| crystal | symmetry | method | ΔE to next VB (same spin) [eV] |
|---|---|---|---|
| tetragonal Cl4Cs2F2Ru | I4/mmm, No. 139 | r2SCAN+rVV10 | 0.55 |